1. Fr3RhF6 (#225): r2SCAN density of states effective mass for electrons 11 m0, Nc at room temperature 8.5e+20 per cm³, energy distance from the lowest conduction band to the next 0.00 eV, energy separation between the two highest valence bands 0.00 eV
2. MgSn(CO3)2 (#148): r2SCAN density of states effective mass for electrons 4.2 m0, Nc at room temperature 2.2e+20 per cm³, energy distance from the lowest conduction band to the next 0.74 eV, hole effective mass 3.1 m0, mh* (DOS) 9.1 m0, NV (300 K) 6.8e+20 per cm³
3. Fr3V3O8 (P-3m1): r2SCAN+U density of states effective mass for electrons 16 m0, Nc at room temperature 1.6e+21 per cm³, E(next same-spin CB) − E(lowest CB) 0.57 eV, hole effective mass 5.3 m0, mh* (DOS) 8.1 m0, NV (300 K) 5.8e+20 per cm³
4. Rb2NaEuCl6 (#225): r2SCAN+rVV10 density of states effective mass for electrons 3.3 m0, Nc at room temperature 1.5e+20 per cm³, separation between the spin-up and spin-down conduction band minima 4.01 eV, hole effective mass 4.1 m0, mh* (DOS) 5.7 m0, NV (300 K) 3.4e+20 per cm³
5. BaBeUS4 (#11): r2SCAN density of states effective mass for electrons 5.9 m0, Nc at room temperature 3.6e+20 per cm³, E(next same-spin CB) − E(lowest CB) 0.03 eV, separation between the spin-up and spin-down conduction band minima 0.76 eV, hole effective mass 4.0 m0, mh* (DOS) 3.5 m0
6. C3H9N9O (#4): r2SCAN+rVV10 density of states effective mass for electrons 8.0 m0, Nc at room temperature 5.7e+20 per cm³, energy distance from the lowest conduction band to the next 0.00 eV, hole effective mass 11 m0, mh* (DOS) 18 m0, NV (300 K) 1.9e+21 per cm³
7. Nb3O2Cl5 (#58): r2SCAN density of states effective mass for electrons 5.2 m0, Nc at room temperature 3e+20 per cm³, energy distance from the lowest conduction band to the next 0.00 eV, hole effective mass 4.9 m0, mh* (DOS) 9.6 m0, NV (300 K) 7.5e+20 per cm³
8. Ni2Si(P2O7)2 (#15): r2SCAN+U density of states effective mass for electrons 25 m0, Nc at room temperature 3.1e+21 per cm³, E(next same-spin CB) − E(lowest CB) 0.03 eV, hole effective mass 8.8 m0, mh* (DOS) 9.4 m0, NV (300 K) 7.3e+20 per cm³
9. PtSi64 (#166): r2SCAN density of states effective mass for electrons 1.6 m0, Nc at room temperature 5.1e+19 per cm³, energy distance from the lowest conduction band to the next 0.00 eV, hole effective mass 0.34 m0, mh* (DOS) 1.3 m0, NV (300 K) 3.6e+19 per cm³
10. UTi2O6 (#12): r2SCAN+U density of states effective mass for electrons 4.4 m0, Nc at room temperature 2.3e+20 per cm³, E(next same-spin CB) − E(lowest CB) 0.01 eV, separation between the spin-up and spin-down conduction band minima 0.04 eV, hole effective mass 12 m0, mh* (DOS) 7.9 m0
11. MgV5O12 (#1): r2SCAN+U density of states effective mass for electrons 3.6 m0, Nc at room temperature 1.7e+20 per cm³, E(next same-spin CB) − E(lowest CB) 0.09 eV, separation between the spin-up and spin-down conduction band minima 0.27 eV, hole effective mass 6.7 m0, mh* (DOS) 6.1 m0
12. pyrite-type nickel difluoride: r2SCAN+U density of states effective mass for electrons 15 m0, Nc at room temperature 1.4e+21 per cm³, E(next same-spin CB) − E(lowest CB) 0.00 eV, hole effective mass 2.2 m0, mh* (DOS) 2.3 m0, NV (300 K) 8.7e+19 per cm³
13. Mn4CrF10 (#166): r2SCAN+U density of states effective mass for electrons 0.55 m0, Nc at room temperature 1e+19 per cm³, E(next same-spin CB) − E(lowest CB) 0.12 eV, hole effective mass 4.9 m0, mh* (DOS) 7.8 m0, NV (300 K) 5.5e+20 per cm³
14. iron(III) phosphite (#176): r2SCAN+U density of states effective mass for electrons 26 m0, Nc at room temperature 3.4e+21 per cm³, E(next same-spin CB) − E(lowest CB) 0.00 eV, hole effective mass 13 m0, mh* (DOS) 16 m0, NV (300 K) 1.7e+21 per cm³
15. K2In2RuO6 (#12): r2SCAN density of states effective mass for electrons 2.3 m0, Nc at room temperature 8.7e+19 per cm³, E(next same-spin CB) − E(lowest CB) 0.49 eV, separation between the spin-up and spin-down conduction band minima 1.51 eV, hole effective mass 1.7 m0, mh* (DOS) 4.6 m0
16. BaBe2N2 (#140): r2SCAN density of states effective mass for electrons 0.78 m0, Nc at room temperature 1.7e+19 per cm³, energy distance from the lowest conduction band to the next 0.98 eV, hole effective mass 2.2 m0, mh* (DOS) 8.4 m0, NV (300 K) 6.1e+20 per cm³
17. Ca3BN2I3 (#155): r2SCAN+rVV10 density of states effective mass for electrons 0.59 m0, Nc at room temperature 1.1e+19 per cm³, energy distance from the lowest conduction band to the next 0.02 eV, hole effective mass 8.5 m0, mh* (DOS) 7.4 m0, NV (300 K) 5e+20 per cm³
18. LiReO2F4 (#113): r2SCAN+rVV10 density of states effective mass for electrons 23 m0, Nc at room temperature 2.8e+21 per cm³, energy distance from the lowest conduction band to the next 0.00 eV, mh* (DOS) 40 m0, NV (300 K) 6.5e+21 per cm³, energy separation between the two highest valence bands 0.00 eV
19. BaCaP4O12 (#14): r2SCAN density of states effective mass for electrons 0.53 m0, Nc at room temperature 9.7e+18 per cm³, energy distance from the lowest conduction band to the next 0.52 eV, hole effective mass 36 m0, mh* (DOS) 18 m0, NV (300 K) 2e+21 per cm³
20. RbNpCl4 (#15): r2SCAN+rVV10 density of states effective mass for electrons 1.1 m0, Nc at room temperature 2.9e+19 per cm³, E(next same-spin CB) − E(lowest CB) 0.77 eV, separation between the spin-up and spin-down conduction band minima 1.09 eV, hole effective mass 0.93 m0, mh* (DOS) 4.0 m0
21. Rb3RhF6 (#12): r2SCAN density of states effective mass for electrons 11 m0, Nc at room temperature 9.3e+20 per cm³, energy distance from the lowest conduction band to the next 0.00 eV, mh* (DOS) 41 m0, NV (300 K) 6.7e+21 per cm³, energy separation between the two highest valence bands 0.00 eV
22. bismuth zinc titanate (#99): r2SCAN density of states effective mass for electrons 0.39 m0, Nc at room temperature 6.2e+18 per cm³, energy distance from the lowest conduction band to the next 0.86 eV, hole effective mass 0.95 m0, mh* (DOS) 2.6 m0, NV (300 K) 1.1e+20 per cm³
23. Ti2Ni2AlSb (#122): r2SCAN density of states effective mass for electrons 1.6 m0, Nc at room temperature 5.1e+19 per cm³, energy distance from the lowest conduction band to the next 0.00 eV, hole effective mass 2.3 m0, mh* (DOS) 10 m0, NV (300 K) 8.2e+20 per cm³
24. SmCoB5O10 (P21/c): r2SCAN+U density of states effective mass for electrons 26 m0, Nc at room temperature 3.4e+21 per cm³, E(next same-spin CB) − E(lowest CB) 0.00 eV, separation between the spin-up and spin-down conduction band minima 1.97 eV, hole effective mass 32 m0, mh* (DOS) 9.8 m0